wurtzite AlN in P63mc, interstitial H next to interstitial N, charge -1, spin 1/2, about Cs symmetry, nucleus: Al with 5 N at 1.93 to 2.00 Å, 1.93 Å from the atom with the most spin by HSE06 (remark: this charge is never the stable one; the isotropic part lacks core polarization) => isotropic hyperfine parameter a for ²⁷Al -5.24 MHz, ²⁷Al dipolar hyperfine coupling b (A<sub>∥</sub> = a<sub>iso</sub> + 2b) 5.48 MHz